Simulation summary

hybrid DFT (HSE06) gives Ag2Sn3Se8 (C2/m) (remark: doubtful: it includes the strain energy of another functional's geometry) a formation energy of -0.19 eV/atom.
r2SCAN+D3(BJ)-ATM gives NbW2S3Te3 (Cm) a formation energy of -0.64 eV/atom.
DFT (LDA) predicts that HgPbGe4Se4Te2 (Cm) (remark: doubtful: it includes the strain energy of another functional's geometry) has a formation energy of -0.20 eV/atom.
DFT-PBEsol predicts that Zr3Pd4Sb4 (I-42m) has a formation energy of -0.77 eV/atom.
hybrid DFT (HSE06) predicts that MnFe3Ni (R3m) (remark: doubtful: it includes the strain energy of another functional's geometry) has a formation energy of 0.48 eV/atom.
DFT (LDA) predicts that Pu2Pd2In (P4/mbm) (remark: not the ground state; doubtful: it includes the strain energy of another functional's geometry) has a formation energy of -0.48 eV/atom.
r2SCAN+rVV10 gives Ga6TeSe2S3 (P3m1) a formation energy of -0.66 eV/atom.
MACE-MPA-0 (machine-learned potential) predicts that Ca2YAu2AgIn3 (Amm2) has a formation energy of -0.62 eV/atom.
hybrid DFT (HSE06) gives Sr8Ag (I4/mmm) (remark: doubtful: it includes the strain energy of another functional's geometry) a formation energy of 0.04 eV/atom.
hybrid DFT (HSE06) predicts that Mn2Fe3Pd (C2/m) (remark: doubtful: it includes the strain energy of another functional's geometry) has a formation energy of 0.39 eV/atom.
hybrid DFT (HSE06) gives NaGe6 (Cmcm) a formation energy of 0.04 eV/atom.
MACE-MPA-0 (machine-learned potential) predicts that UBi2O6 (P-3m1) has a formation energy of -2.23 eV/atom.
MACE-MPA-0 (machine-learned potential) predicts that HfTiFeIr (F-43m) has a formation energy of -0.63 eV/atom.
DFT-PBEsol gives Hf3AuCu2Zn3 (P-62m) a formation energy of -0.30 eV/atom.
r2SCAN+SOC predicts that PtSn2 (P21/c) (remark: doubtful: it includes the strain energy of another functional's geometry) has a formation energy of -0.40 eV/atom.
r2SCAN+rVV10 gives mullite-type Bi2Fe4O9 (remark: not the ground state; doubtful: it includes the strain energy of another functional's geometry) a formation energy of -1.51 eV/atom.
PBEsol+D3(BJ) predicts that InGaSe2 (Pmm2) (remark: doubtful: it includes the strain energy of another functional's geometry) has a formation energy of -0.43 eV/atom.
r2SCAN+D3(BJ) gives BaCdOS (P63mc) (remark: doubtful: it includes the strain energy of another functional's geometry) a formation energy of -1.95 eV/atom.
PET-OMAD-S+D3(BJ) (machine-learned potential) gives Sr6AlGa3As8 (P1) a formation energy of -0.91 eV/atom.
DFT-PBEsol gives Zr6AlGa2N3 (C2/m) a formation energy of -1.21 eV/atom.
r2SCAN+SOC gives Y2Zn2Pb (P4/mbm) (remark: doubtful: it includes the strain energy of another functional's geometry) a formation energy of -0.52 eV/atom.
DFT (r2SCAN) predicts that Cu3PtCo4O8 (R-3m) has a formation energy of -1.09 eV/atom.
SevenNet-0 (machine-learned potential) gives Au5In (P2/m) a formation energy of -0.09 eV/atom.
hybrid DFT (HSE06) predicts that MgAg3Ga3 (R-3m) (remark: doubtful: it includes the strain energy of another functional's geometry) has a formation energy of 0.00 eV/atom.